First-principles data

r2SCAN+U+rVV10 predicts that CuAg5Br8 in I-4 has a DOS at E_F of 0.82 per eV per atom.

r2SCAN+rVV10 predicts that Sn4Cs3Br12 in Im-3m has a mean Bader charge on cesium atoms of 0.88 e, a mean Bader charge on tin atoms of 1.26 e and a mean Bader charge on bromine atoms of -0.64 e.

r2SCAN meta-GGA predicts that Ga3In4AgSr2 in P-4m2 has a 400–700 nm absorption cross section per volume of a sphere in water in the small-particle limit of 12 μm²/μm³ and a 700–1350 nm absorption cross section per volume of a sphere in water in the small-particle limit of 5.2 μm²/μm³.

r2SCAN meta-GGA predicts that Hf3Ge2 in P4/mbm has a shortest Ge–Ge distance of 2.63 Å and a closest Hf–Ge contact distance of 2.73 Å.